First-principles data

| compound | symmetry | system | functional | remark | surface energy per unit area [J/m^2] |
|---|---|---|---|---|---|
| (101̄2)-oriented BaSr₂O₃ surface | #164 | - | r2SCAN | - | 0.52 |
| NaBaCr2F9 | P21/c | (010) surface | r2SCAN+U | - | 0.55 |
| (112̄0)-oriented hexagonal MnSb surface | - | - | r2SCAN | - | 0.92 |
| (110)-oriented CuZnSiPSe₂ surface | #122 | - | r2SCAN+rVV10 | - | 0.77 |
| CsMn4AsS3 | Cmcm | (010) surface, another cut | r2SCAN | may be polar | 0.41 |
| (101̄1)-oriented Mg₁₉SbC₂ON₇S₂ surface | #194 | - | r2SCAN | may be polar | 1.24 |
| LuScVFe3 | P213 | (211) surface | r2SCAN | - | 1.98 |
| (112̄3)-oriented ScZrO₃ surface | #155 | - | r2SCAN | - | 1.35 |
| (011̄5)-oriented PdPb₂Se surface | #166 | - | r2SCAN+rVV10 | perhaps lowered by a distortion | 0.51 |
| LaHg2 | P63/mmc | (20-21) surface | r2SCAN | - | 0.79 |
| (100)-oriented Tl₂Sn₂S₃ surface | #199 | - | r2SCAN+rVV10 | - | 0.33 |
| FeMoCl6 | P-31m | (11-20) surface | r2SCAN+U+rVV10 | - | 0.12 |
| (001)-oriented Ca₈CoBi₃N₃ surface | #123 | - | r2SCAN+rVV10 | - | 0.97 |
| (213̄1)-oriented Ca₂Si surface | #189 | - | r2SCAN | - | 0.80 |
| (110)-oriented ScBP₂ surface | #122 | - | r2SCAN | - | 0.73 |
| (101̄3)-oriented Cd₃CoCr₈S₁₆ surface | #186 | - | r2SCAN | may be polar | 0.83 |